Calculated properties

crystal & symmetry & expt. & functional & result \\
\hline
tetragonal intermetallic CoNi$_4$Ga$_6$ & P4/mmm & - & DFT-r2SCAN & ρ 8.49 g/cc; ΔE vs. competing phases 81 meV/atom; cohesive energy 3.98 eV/atom; density of states at the Fermi energy 0.52 per eV per atom \\
Ca3In2Si3O12 & Ia-3d & - & DFT-r2SCAN & ρ 4.44 g/cc; ΔE vs. competing phases -19 meV/atom; cohesive energy 5.90 eV/atom \\
hexagonal lithium beryllium antimonide LiBeSb & P6$_3$mc & - & DFT-r2SCAN & ρ 4.49 g/cc; ΔE vs. competing phases 14 meV/atom; cohesive energy 2.96 eV/atom \\
hexagonal lanthanum zinc phosphide LaZn$_3$P$_3$ & P6$_3$/mmc & - & DFT-r2SCAN & ρ 4.96 g/cc; ΔE vs. competing phases 7 meV/atom; cohesive energy 3.40 eV/atom \\
Pb2SnTeSe2 & P-3m1 & - & r²SCAN+rVV10 & ρ 7.59 g/cc; ΔE vs. competing phases 27 meV/atom; cohesive energy 3.45 eV/atom \\
KBiS2 & P4122 & - & r²SCAN+rVV10 & ρ 4.51 g/cc; cohesive energy 3.30 eV/atom \\
hexagonal Mg$_2$Ti$_3$B$_2$O$_4$ & P-6m2 & - & DFT-r2SCAN & ρ 4.56 g/cc; ΔE vs. competing phases 46 meV/atom; cohesive energy 6.11 eV/atom; density of states at the Fermi energy 0.04 per eV per atom \\
rhombohedral lithium cobalt germanide Li$_3$Co$_2$Ge$_2$ & R-3m & - & DFT-r2SCAN & ρ 5.28 g/cc; ΔE vs. competing phases 26 meV/atom; cohesive energy 3.37 eV/atom; density of states at the Fermi energy 0.35 per eV per atom \\
hexagonal intermetallic ReZn & P6$_3$/mmc & - & DFT-r2SCAN & ρ 13.81 g/cc; cohesive energy 4.41 eV/atom; density of states at the Fermi energy 0.35 per eV per atom \\
cubic intermetallic Mg$_2$RuAl & F-43m & - & DFT-r2SCAN & ρ 4.66 g/cc; ΔE vs. competing phases 190 meV/atom; cohesive energy 3.50 eV/atom; density of states at the Fermi energy 0.45 per eV per atom \\
monoclinic lithium gallium fluoride Li$_3$GaF$_6$ & C2/m & - & DFT-r2SCAN & ρ 3.43 g/cc; cohesive energy 4.34 eV/atom \\
tetragonal strontium molybdenum oxide SrMoO$_4$ & I4$_1$/amd & SrMoO4 (tetragonal, I41/a): density = 4.701 g/cm³ (298 K) & DFT-r2SCAN & ρ 4.09 g/cc; ΔE vs. competing phases 39 meV/atom; cohesive energy 5.86 eV/atom \\
K3TmV2O8 & P-3m1 & - & DFT-r2SCAN & ρ 3.84 g/cc; ΔE vs. competing phases -35 meV/atom \\
rhombohedral magnesium bismuth bromide Mg$_2$BiBr & R-3m & - & DFT-r2SCAN & ρ 4.84 g/cc; ΔE vs. competing phases 124 meV/atom; cohesive energy 2.48 eV/atom \\
orthorhombic platinum tin selenide PtSnSe & Pca2$_1$ & - & r²SCAN+rVV10 & ρ 10.48 g/cc; ΔE vs. competing phases -114 meV/atom; cohesive energy 4.75 eV/atom \\
tetragonal Ru$_4$Al$_2$SiB$_2$ & P4/mmm & - & DFT-r2SCAN & ρ 8.18 g/cc; cohesive energy 6.04 eV/atom; density of states at the Fermi energy 0.212 per eV per atom \\